Computed values

monoclinic PtNi5GeSi5 [Pm], neutral V(Ni) (site 1 of 5), 24-atom supercell, elemental reference states / DFT-HSE06 (remark: doubtful: it includes the strain energy of another functional's geometry) / formation energy 2.10 eV
hexagonal ZrCr6Ge6 [P6/mmm], (10-11) slab, slab thickness = 11.5 Å / DFT (LDA) (remark: doubtful: it includes the strain energy of another functional's geometry) / surface energy 2.09 J/m2